Q: What does r²SCAN+rVV10 give for polar orthorhombic (Pca21) HfO2 with Nd on 6.25% of the cation sites and compensating vacancies on 1.56% of the O sites ((111) film at 0% biaxial strain, one quasi-random Hf30Nd2O63 cell)?
A: The mean Z* of Nd is 4.15 e, the mean Z* of Hf is 5.18 e and the mean Z* of O is -2.60 e.